First-principles data

4H-silicon carbide, magnesium substituting for silicon, 4H structure, spin-1 center with net charge 0, k site of the Si sublattice, roughly Cs symmetry
functional: DD-PBE0 on HSE06 geometries
net unpaired spin on all carbon atoms combined: 1.83 electrons
net unpaired spin on all magnesium atoms combined: 0.10 electrons
net unpaired spin on all silicon atoms combined: 0.07 electrons

carbon (Fd-3m, no. 227), copper substitutional, charge -1, spin 1, about C2v symmetry
functional: DD-PBE0 on HSE06 geometries
net unpaired spin on all carbon atoms combined: 1.41 electrons
net unpaired spin on all copper atoms combined: 0.59 electrons